Calculated properties

| Compound | Space group | Case | Theory | Remark | Result | measured |
|---|---|---|---|---|---|---|
| cubic tricopper nitride | - | -3.6% uniaxial deformation along [001] | AM05 | doubtful: the gap is so narrow that the bands may be crossed or inverted | calculated E<sub>g</sub> 0.12 eV | unstrained Cu3N (anti-ReO3, Pm-3m): optical gap 1.92 eV (UV-vis absorption) |
| GaAlO3 | R-3c | - | r2SCAN meta-GGA | - | cell volume per atom 9.2 A^3/atom | - |